Task: estimate the TASK result for an extra titanium atom in an interstitial position near the (001) Si/SiO2 boundary (atomistic model 2) (1.0 Å into the Si from interface 1, bonded to 3 O + 1 Si at charge +2, bonded to 3 O + 1 Si at charge -1) (remark: one site in one model; one charge is only metastable).
Answer: transition level above valence band of Si (0/-1) 1.08 eV

Q: What does HSE06 hybrid DFT give for a near-interface Si vacancy in HfO2/Si(001) (1.6 Å into the Si from interface 2, the lower (001) face of Si against HfO2, at a site bonded to 4 Si) (remark: one site in one model; a metastable level; a nearby site is lower; a lower state of another sort isn't counted; includes a wider rearrangement of the stack; not converged with the cell's size; a charge may be bound only by the small cell; this method missed its lab check)?
A: The transition level above valence band of Si (0/-1) is 0.37 eV, the transition level below conduction band of Si (0/-1) is 0.76 eV, the transition level above valence band of amorphous HfO2 (0/-1) is 3.22 eV and the transition level below conduction band of amorphous HfO2 (0/-1) is 2.34 eV.

Task: estimate the TASK result for interstitial hydrogen near the interfaces of a Hf0.5Zr0.5O2/SiO2 bilayer dielectric on Si(001) (0.7 Å into the amorphous SiO2 from interface 2, the first interface of SiO2 with Hf0.5Zr0.5O2, bonded to 1 O at charge +1, bonded to 1 Hf + 1 Zr at charge -1) (remark: one site in one model; one charge is only metastable; the H stays a proton, with its electrons on the stack's own atoms; its depth differs with its charge; the same calculation in HSE06 missed its lab check).
Answer: transition level above valence band of Si (0/-1) -1.28 eV

Q: What does r2SCAN meta-GGA give for a Si dangling bond (backed by three Si, a centre of the Pb family) with added O near the interface of Si4O5N2 layer on Si(001) (0.9 Å into the Si from interface 1) (remark: one site in one model; one charge is only metastable; a lower structure may be missing; the passivant also bonds to other atoms; its rebonding leaves an atom further out short of a bond; the same calculation in HSE06 missed its lab check)?
A: The transition level above valence band of Si (+1/0) is -0.06 eV and the transition level above valence band of Si (0/-1) is 0.78 eV.

Task: estimate the HSE06 hybrid DFT result for interstitial H near the interface of HfSiO4 on Si(001) (4.1 Å into the amorphous HfSiO4 from interface 2, the lower (001) face of Si against HfSiO4, bonded to 1 O at charge +1, bonded to 1 Hf + 1 Si at charge -1) (remark: one site in one model; one charge is only metastable; includes a wider rearrangement of the stack; this method missed its lab check).
Answer: transition level above valence band of Si (+1/-1) 1.17 eV, transition level below conduction band of Si (+1/-1) -0.04 eV, transition level above valence band of amorphous HfSiO4 (+1/-1) 4.40 eV and transition level below conduction band of amorphous HfSiO4 (+1/-1) 1.50 eV